First-principles data

P6₃/mmc Ti (0001) deposited on P3̄m1 Ba₅Ta₄O₁₅ (0001) was studied in r2SCAN+rVV10 with HSE06 band edges (remark: this method failed a lab check: a barrier's change between two metals on one substrate), where its barrier height Φ_Bn equals 0.421 eV and its barrier height Φ_Bp equals 3.93 eV. Cmcm Fe₃Al₂Si₄ (010) deposited on Pnma LaYO₃ (001) was studied in r2SCAN+rVV10 with HSE06 band edges (remark: this method failed a lab check: a barrier's change between two metals on one substrate), where its barrier height Φ_Bn equals 2.14 eV and its barrier height Φ_Bp equals 4.22 eV. Within r2SCAN+rVV10 with HSE06 band edges, ML PtSe₂ in contact with Fe (110) (remark: this method failed a lab check: a barrier's change between two contacts, against spectra) is found to have a barrier height Φ_Bn of 1.15 eV and a barrier height Φ_Bp of 0.595 eV. the Tm/AlGaAs₂ (001) metal-semiconductor junction was studied in r2SCAN with HSE06 band edges (remark: this method failed a lab check: a barrier's change between two contacts on one III–V crystal; this method failed a lab check: a barrier's change between two nitrides or other such compounds on Si or Ge; 4f levels left out), where its barrier height Φ_Bn equals 0.364 eV and its barrier height Φ_Bp equals 1.38 eV.